{"formula": "trigonal Mg2SrN2", "sg": "P-3m1", "xc": "HSE06", "computed energy gap [eV]": 3.0}
{"formula": "monoclinic Ti10SrK2O22", "sg": "Cm", "xc": "r2SCANh", "computed smallest direct band-gap energy E_g,dir [eV]": 4.30, "computed fundamental gap including spin–orbit effects [eV]": 4.07, "theoretical density [g/cm^3]": 3.79, "formation energy with respect to competing phases [meV per atom]": 8}
{"formula": "monoclinic ordered Mg0.4Cd0.2Zn0.4Te", "sg": "C2", "xc": "r2SCAN", "formation enthalpy [eV per atom]": -0.8}
{"formula": "CaSc2Au3", "sg": "P4/mmm", "xc": "r2SCAN", "bulk modulus B [GPa]": 89}
{"formula": "rhombohedral InNaS2", "sg": "R-3m", "xc": "r2SCAN", "phonon thermal conductivity κ_ph in the direction where it is highest, from the Boltzmann equation with r2SCAN at room temperature [W/m·K]": 3.37}
{"formula": "2H-tin disulfide", "xc": "HSE06+D3, of the electrons alone, at long wavelengths", "birefringence Δn": 0.386, "index of refraction": 2.606, "experimental value": "size of the birefringence = 0.69 (CdI2 type, single crystal, at 690 nm), refractive index = 2.85 (in the basal plane)"}
{"formula": "monoclinic SnMg3Cs2P4", "sg": "Cm", "xc": "r2SCAN", "bulk modulus B [GPa]": 37}
{"formula": "monoclinic Bi4La2O9", "sg": "C2", "xc": "r2SCAN", "G [GPa]": 30, "Young's modulus E [GPa]": 81}